First-principles data

crystal	space group	system	theory	remark	result
CdCl2-type CdBr$_2$	-	+2.4% biaxial strain in the (0001) plane, other dimensions held	rev-vdW-DF2	-	total energy per atom referenced to zero strain 5.593 meV atom⁻¹; mean in-plane normal stress in the tension-positive convention 1.434 GPa
tetragonal perovskite PbTiO$_3$	-	-1% biaxial strain in the (001) plane	DFT-PBE	doubtful: it relaxed to a cell whose proportions differ from the given one's by over 8%	total energy per atom referenced to zero strain 1.405 meV atom⁻¹; mean in-plane normal stress in the tension-positive convention -1.647 GPa
Li$_2$O	#225	+1% biaxial strain in the (001) plane	rigid-ion Morse (force field)	-	total energy per atom referenced to zero strain 0.855 meV atom⁻¹; mean in-plane normal stress in the tension-positive convention 1.657 GPa
cubic Mg$_2$Si	-	+2.4% uniaxial strain along [111]	DFT-PBEsol	-	total energy per atom referenced to zero strain 3.954 meV atom⁻¹; tension-positive uniaxial stress 2.451 GPa
sphalerite ZnSe	-	+2% biaxial strain in the (111) plane	DFT-PBE	-	total energy per atom referenced to zero strain 6.630 meV atom⁻¹; mean in-plane normal stress in the tension-positive convention 2.209 GPa
Na$_2$HgO$_2$	#139	-3% biaxial strain in the (001) plane	DFT-r2SCAN	-	total energy per atom referenced to zero strain 10.38 meV atom⁻¹; mean in-plane normal stress in the tension-positive convention -3.657 GPa
AlBAs$_2$	#160	-0.75% biaxial strain in the (0001) plane	DFT-PBE	-	total energy per atom referenced to zero strain 1.251 meV atom⁻¹; mean in-plane normal stress in the tension-positive convention -1.395 GPa
GaAlN$_2$	#160	+0.8% biaxial strain in the (0001) plane	PET-MAD-S 1.6 (machine-learned potential)	-	total energy per atom referenced to zero strain 2.107 meV atom⁻¹; mean in-plane normal stress in the tension-positive convention 3.779 GPa